Calculated properties

Task: estimate the rVV10 result for NiTa2Cl12 [P-1, #2].
Answer: lowest optical phonon at the zone centre (negative if imaginary) 49.63 cm⁻¹